DFT results

Sn₃CdS₄ (tin cadmium sulfide) in Pm3̄m, no. 221 was studied in PET-OMat-S (machine-learned potential), where its frequency of the lowest Γ-point optical mode (negative values denote imaginary frequencies) equals -44.72 cm-1.
Within GGA-PBEsol, A15 V3Au in Pm-3n (+1% uniaxial strain along [001], other dimensions held) is found to have a calculated band-gap energy of 0.0 eV. Measurements on unstrained V3Au (A15, Pm-3n) find a band gap of 0 eV (a metal, no gap).
Within r²SCAN, Si₅Ge₄Sn in Imm2, no. 44 ([001] axis strained uniaxially by -1.2%) is found to have a calculated E_g (direct) of 0.189 eV.
Within SevenNet-l3i5 (machine-learned potential), intermetallic Hf₃Mn₃Ru₄Ir₂ in P4/mmm, no. 123 is found to have an incompressibility of 186 GPa.